According to PET-OMat-S (machine-learned potential), trigonal NiAuBi2 [P-3m1, trigonal] has an enthalpy of formation of -0.06 eV per atom. According to DD-RSH-CAM, rhombohedral RhAl3S6 [R-3, rhombohedral] (-0.8% uniaxial strain along [0001]) has a calculated E_gap of 1.97 eV. At the optB88-vdW level, monoclinic SnGeSe4 [C2/m, monoclinic] (remark: without LO-TO splitting) shows a top zone-centre optical mode of 242 cm^-1. According to r²SCAN, hexagonal Mo2Co3Pt [P-6m2, hexagonal] has a crystal density of 11.73 g/cm^3, an average distance from each atom to its closest neighbor of 2.622 angstrom, an a of 2.685 angstrom, a lattice constant c of 12.77 angstrom and an avg. NN distance at the Pt site (12 neighbors) of 2.674 angstrom.